Simulation summary

compound  space group  case  theory  isomer shift (IS) at the Sn site relative to CaSnO₃ or SnO₂ [mm/s]  quadrupole splitting ΔE_Q of Sn [mm/s]  electric field gradient (EFG) V_zz at tin nuclei [×10²¹ V/m²]  Sn-site field-gradient asymmetry parameter
Cs₃CaSn₂Br₉  P3̄m1  119Sn Mössbauer spectrum  r2SCAN+rVV10  4.16  0.00  0.052  0.00
Au₂SnAs  R3̄m  119Sn Mössbauer spectrum  r²SCAN  2.42  0.02  -0.27  0.00